First-principles data

ωB97M-V/SMD//B3LYP-D4 gives the aqueous cleavage of the Ge-Si bond of GeH3-SiH3 (a cluster model of SiGe) by water (helped by NH3) (3 further explicit waters, etchant at 1 mol/L, direct path with no adduct) (remark: this method missed its lab check; no saddle was found, so a constrained structure stands in for it) a free energy of activation for the first step (Ge–O bond formation with Ge–Si bond scission and H transfer) measured from the separated reactants at 25 °C of 150.2 kJ/mol.
r2SCAN-D4/SMD//B3LYP-D4 gives Si-Ge bond oxidation in an aqueous medium with HO2⁻ as the oxidant (SiGe represented by a Si(OH)F2-GeH3 cluster) (microsolvated by 3 additional H2O, c(etchant) = 1 mol/L, oxidation in multiple steps) (remark: this method missed its lab check; no saddle was found, so a constrained structure stands in for it) a Gibbs energy of activation Δ‡G for TS1 measured from the isolated reactants (formation of the Si-O bond, 25 °C) of 6.6 kJ/mol.
ωB97M-V/SMD//B3LYP-D4 predicts that the Cd(OH)(H2O)2-SH + Br2 reaction in water (Cd–S bond oxidation, cluster model of CdS) (microsolvated by 3 additional H2O, c(etchant) = 1 mol/L, oxidation in multiple steps) (remark: this method missed its lab check; no saddle was found, so a constrained structure stands in for it; includes the metal's uptake of water; the metal may hold too few waters) has a Gibbs energy of activation Δ‡G for TS1 measured from the isolated reactants (formation of the S-Br bond, 25 °C) of 10.4 kJ/mol.
LC-ωPBE-D3(BJ)/SMD//B3LYP-D4 predicts that the H3PO4-aided aqueous reaction of water with the SiGe model cluster SiH(OH)2-GeH3 that breaks the Si–Ge bond (associative attack at 1 molar etchant, with 3 more water molecules included explicitly) (remark: this method missed its lab check; in ωB97M-V/SMD it lies below a neighboring minimum, so is no barrier from that side) has a Gibbs free energy of the first transition state (Si-O bond formation and H transfer) relative to the separated reactants at 25 °C of 77.4 kJ/mol and a G(TS3, H transfer) − G(isolated reactants) at 25 °C of 69.6 kJ/mol.
LC-ωPBE-D3(BJ)/SMD//B3LYP-D4 predicts that the Si-Si bond of the silicon cluster model SiF3-SiF3 undergoing oxidation by H2O2 in aqueous solution (microsolvated by 3 additional H2O, c(etchant) = 1 mol/L, oxidation in multiple steps) (remark: this method missed its lab check; in ωB97M-V/SMD it lies below a neighboring minimum, so is no barrier from that side) has a Gibbs energy of activation Δ‡G for TS1 measured from the isolated reactants (formation of the Si-O bond, 25 °C) of 9.4 kJ/mol, a Gibbs energy of the second transition state relative to the separated reactants (25 °C) of 10.3 kJ/mol and a free energy of transition state TS4 relative to the separated reactants, Si-O formation with transfer of one H, 25 °C of -10.7 kJ/mol.
PBE0-D3(BJ)/SMD//B3LYP-D4 predicts that the aqueous cleavage of the Si-Si bond of SiF3-SiH2BH3⁻ (a cluster model of boron-doped silicon) by F⁻ (associative attack at 1 molar etchant, with 3 more water molecules included explicitly) (remark: this method missed its lab check; no saddle was found, so a constrained structure stands in for it; in ωB97M-V/SMD it lies below a neighboring minimum, so is no barrier from that side; continuum solvation is poor at so high a charge) has a Gibbs energy of activation Δ‡G for TS1 measured from the isolated reactants (formation of the Si-F bond, 25 °C) of 40.8 kJ/mol.
PBE0-D3(BJ)/SMD//B3LYP-D4 predicts that the aqueous cleavage of the Si-O bond of Si(OH)3-OH by water (helped by NH4⁺) (associative attack at 1 molar etchant, with 3 more water molecules included explicitly) (remark: this method missed its lab check; in ωB97M-V/SMD it lies below a neighboring minimum, so is no barrier from that side) has a Gibbs free energy of the first transition state (Si-O bond formation and H transfer) relative to the separated reactants at 25 °C of 83.5 kJ/mol and a Gibbs free energy of TS2 (Si–O bond cleavage with H transfer) relative to the separated reactants at 25 °C of 80.2 kJ/mol.
ωB97M-V/C-PCM//B3LYP-D4 gives the HCl-mediated splitting of the Ge–O bond in the GeF3-OSi(OH)3 cluster model of germanium silicate in aqueous media (associative route in 1 M pre-associated etchant with 3 extra explicit solvent waters) (remark: this method missed its lab check; no saddle was found, so a constrained structure stands in for it) a Gibbs energy of activation Δ‡G for TS1 measured from the isolated reactants (formation of the Ge-Cl bond, 25 °C) of 23.2 kJ/mol.
ωB97M-V/C-PCM//B3LYP-D4 predicts that the aqueous cleavage of the Ge-Ge bond of Ge(GeH3)2(OH)-GeH3 (a cluster model of germanium) by OH⁻ with N(CH3)4⁺ (3 further explicit waters, etchant at 1 mol/L, its parts already together, direct path with no adduct) (remark: this method missed its lab check; no saddle was found, so a constrained structure stands in for it) has a relative Gibbs free energy of TS1 (Ge-O bond making, Ge-Ge bond breaking, 25 °C, separated reactants = 0) of 76.4 kJ/mol.
ωB97M-V/SMD//B3LYP-D4 gives the breaking of an edge Si-H bond in SiH-H by the HF2⁻ anion in water, on a ten-atom silicon cage with H caps mimicking a (100) face (associative attack at 1 molar etchant, with 3 more water molecules included explicitly) (remark: this method missed its lab check) a ΔG(separated reactants → TS1) for Si-F formation with 2 H transfers at 25 °C of 70.0 kJ/mol.
LC-ωPBE-D3(BJ)/SMD//B3LYP-D4 predicts that the aqueous cleavage of the V-O bond of VO(OH)2-OVO(OH)2 (a cluster model of V2O5) by HF2⁻ (3 further explicit waters, etchant at 1 mol/L, a path on which the metal first binds the new group) (remark: this method missed its lab check; includes the metal's uptake of water; the metal may hold too few waters; forms with a further bridge, which can be much lower, were left out) has a Gibbs free energy of the first transition state (V-F bond formation and H transfer) relative to the separated reactants at 25 °C of 35.9 kJ/mol, a relative Gibbs energy of intermediate 1 (bond intact, new group other than H2O on the metal center, 25 °C, separated reactants = 0) of -8.5 kJ/mol, a Gibbs energy of the 2nd intermediate with respect to the infinitely separated reactants at 25 °C (bond retained, new group other than water coordinated to the metal) of -1.9 kJ/mol and a ΔG of INT3 vs. separated reactants (bond intact, new ligand other than H2O on the metal, 25 °C) of 11.9 kJ/mol.
LC-ωPBE-D3(BJ)/SMD//B3LYP-D4 predicts that H2O2/HF oxidation of the Ge-Ge bond in GeH2(OH)-GeH3, a cluster model of germanium, in water (3 extra explicit H2O, preassociated etchant at 1 mol/L, multistep oxidation) (remark: this method missed its lab check; no saddle was found, so a constrained structure stands in for it) has a Gibbs free energy of the first transition state (Ge-O bond formation and H transfer) relative to the separated reactants at 25 °C of 56.8 kJ/mol.
r2SCAN-D4/SMD//B3LYP-D4 predicts that the aqueous VO(OH)2-OVO(OH)2 + H3PO4 reaction (V–O cleavage, V2O5 cluster model) (3 extra explicit H2O, [etchant] = 1 M, incoming ligand coordinates to the metal first) (remark: this method missed its lab check; in ωB97M-V/SMD it lies below a neighboring minimum, so is no barrier from that side; includes the metal's uptake of water; the metal may hold too few waters; forms with a further bridge, which can be much lower, were left out) has a Gibbs energy of activation Δ‡G for TS1 measured from the isolated reactants (formation of the V-O bond, 25 °C) of 27.8 kJ/mol.
ωB97M-V/C-PCM//B3LYP-D4 predicts that the breaking of the Si-O bond in a cluster model of SiO2, SiF3-OSiH3, on reaction with HF2⁻ in the aqueous phase (associative attack at 1 molar etchant, with 3 more water molecules included explicitly) (remark: this method missed its lab check) has a Gibbs free energy of the first transition state (Si-F bond formation and H transfer) relative to the separated reactants at 25 °C of 25.2 kJ/mol.
ωB97M-V/SMD//B3LYP-D4 gives the aqueous InCl2(H2O)-OIn(OH)2(H2O) + H3PO4 reaction (In–O cleavage, In2O3 cluster model) (3 extra explicit H2O, [etchant] = 1 M, incoming ligand coordinates to the metal first) (remark: this method missed its lab check; in ωB97M-V/SMD it lies below a neighboring minimum, so is no barrier from that side; includes the metal's uptake of water; the metal may hold too few waters; forms with a further bridge, which can be much lower, were left out) a Gibbs free energy of the first transition state (In-O bond formation and H transfer) relative to the separated reactants at 25 °C of -73.1 kJ/mol.
r2SCAN-D4/SMD//B3LYP-D4 predicts that the aqueous cleavage of the Si-N bond of SiF3-N(SiH3)2 (a cluster model of silicon nitride) by HF (6 further explicit waters, etchant at 1 mol/L, associative path) (remark: this method missed its lab check; no saddle was found, so a constrained structure stands in for it) has a Gibbs free energy of the first transition state (Si-F bond formation and H transfer) relative to the separated reactants at 25 °C of 26.1 kJ/mol.
PBE0-D3(BJ)/SMD//B3LYP-D4 gives the aqueous cleavage of the Si-H bond of Si(OSiH3)(SiH3)2-H (a cluster model of silicon's native oxide) by HF2⁻ (3 further explicit waters, etchant at 1 mol/L, associative path) (remark: this method missed its lab check; no saddle was found, so a constrained structure stands in for it) a Gibbs energy of activation Δ‡G for TS1 measured from the isolated reactants (formation of the Si-F bond, 25 °C) of 39.3 kJ/mol.
DLPNO-CCSD(T)/CBS//B3LYP-D4 plus ωB97M-V/SMD solvation gives the SiH(SiH3)2-SiH3 + HO2⁻ reaction in water (Si–Si bond oxidation, silicon cluster model) (1 further explicit water, etchant at 1 mol/L, multistep oxidation) (remark: this method missed its lab check; in ωB97M-V/SMD it lies below a neighboring minimum, so is no barrier from that side; with so few waters the separated reactants lie too high, so the etchant seems too reactive) a Gibbs energy of activation Δ‡G for TS1 measured from the isolated reactants (formation of the Si-O bond, 25 °C) of 32.0 kJ/mol.
ωB97M-V/C-PCM//B3LYP-D4 predicts that F⁻-induced Si–Ge bond scission in the SiGe model cluster Si(GeH3)(SiH3)(OH)-GeH3 in water (associative attack at 1 molar etchant, with 3 more water molecules included explicitly) (remark: this method missed its lab check; the vibrations don't confirm a saddle) has a Gibbs energy of activation Δ‡G for TS1 measured from the isolated reactants (formation of the Si-F bond, 25 °C) of 29.2 kJ/mol.
ωB97M-V/SMD//B3LYP-D4 gives the aqueous cleavage of the Si-H bond of Si-H at a corner of a ten-atom cage cut from silicon and capped with H, as on a (111) face (a cluster model of silicon) by F⁻ with NH4⁺ (associative route in 1 M pre-associated etchant with 3 extra explicit solvent waters) (remark: this method missed its lab check; no saddle was found, so a constrained structure stands in for it; in ωB97M-V/SMD it lies below a neighboring minimum, so is no barrier from that side) a Gibbs energy of activation Δ‡G for TS1 measured from the isolated reactants (formation of the Si-F bond, 25 °C) of 54.6 kJ/mol.
r2SCAN-D4/SMD//B3LYP-D4 gives the aqueous cleavage of the Si-Si bond of SiH(OH)-Si on an edge of a ten-atom silicon cage capped with H, as on a (100) face (a cluster model of silicon), by water (helped by H3PO4) (associative attack at 1 molar etchant, with 3 more water molecules included explicitly) (remark: this method missed its lab check; in ωB97M-V/SMD it lies below a neighboring minimum, so is no barrier from that side) a ΔG(separated reactants → TS1) for Si-O formation with 2 H transfers at 25 °C of 68.1 kJ/mol.
DLPNO-CCSD(T)/CBS//B3LYP-D4 plus ωB97M-V/SMD solvation gives Si–O bond cleavage in Si(OH)3-OH by H2O in the aqueous phase (+2 explicit H2O, pure H2O, associative) (remark: this method missed its lab check; in ωB97M-V/SMD it lies below a neighboring minimum, so is no barrier from that side) a ΔG(separated reactants → TS1) for Si-O formation with 2 H transfers at 25 °C of 106.1 kJ/mol and a Gibbs free energy of TS2 (Si–O bond cleavage with 2 H transfers) relative to the separated reactants at 25 °C of 106.7 kJ/mol.
ωB97M-V/C-PCM//B3LYP-D4 predicts that H2O2/NH3 oxidation of the Ge-Ge bond in GeH(OH)2-GeH3, a cluster model of germanium, in water (3 extra explicit H2O, preassociated etchant at 1 mol/L, multistep oxidation) (remark: this method missed its lab check; in ωB97M-V/SMD it lies below a neighboring minimum, so is no barrier from that side) has a Gibbs free energy of the first transition state (Ge-O bond formation and H transfer) relative to the separated reactants at 25 °C of 43.7 kJ/mol.
ωB97M-V/C-PCM//B3LYP-D4 gives the aqueous cleavage of the Ga-N bond of GaCl2(H2O)-NH2 (a cluster model of GaN) by HCl (3 further explicit waters, etchant at 1 mol/L, its parts already together, a path on which the metal first binds the new group) (remark: this method missed its lab check; includes the metal's uptake of water; the metal may hold too few waters) a Gibbs energy of activation Δ‡G for TS1 measured from the isolated reactants (formation of the Ga-Cl bond, 25 °C) of -4.8 kJ/mol and a Gibbs free energy of TS2 (Ga–N bond cleavage with H transfer) relative to the separated reactants at 25 °C of 20.6 kJ/mol.